* ordered ZnS0.25Se0.75 in P3m1, #156: r²SCAN lowest ω_opt(Γ) (< 0 if imaginary) 44.88 cm^-1
* GdB6 in Pm-3m, #221: GGA-PBEsol lowest ω_opt(Γ) (< 0 if imaginary) 129.3 cm^-1